DFT results

At the r²SCAN molecular dynamics level, the recoil ejection of GeH2 from the surface of hydrogen-terminated Si0.5Ge0.5 (100)-(2×1) with singly capped dimer atoms, modified by adding 2.4 × 10¹⁴ cm⁻² of HCl (GeH2 with 2 Ge-Ge bonds to the surface given a translational kick straight out along the normal, its Ge starting 3.11 Å under the highest atom, in a 1.22 nm² cell at 0 K) (remark: not checked against measurements) shows a critical recoil energy of 5.04 eV and a recoil threshold in units of the frozen-atom removal energy of 1.19. According to r²SCAN molecular dynamics, the recoil ejection of Si from the surface of adsorbate-free buckled-dimer Si(100)-p(2×2) surface (kick along the outward normal to the Si atom, which has 4 Si-Si bonds to the surface and lies 1.46 Å below the highest atom, 1.18 nm² cell at 0 K) (remark: this method missed its lab check on differences between elements' cohesive energies; it probably has to squeeze past another atom) has a critical recoil energy of 10.2 eV and a recoil threshold in units of the frozen-atom removal energy of 1.26.